Simulation summary

Compound & Symmetry & Method & Remark & Enthalpy of mixing ΔH_mix from the Cm end members Sn₃Ge₃Se₄Te₂ and Sn₃Ge₃S₄Te₂ [meV per atom] \\
\hline
Sn3Ge3Se3STe2 & Cm & LDA & doubtful: it includes the strain energy of another functional's geometry & -2.544 \\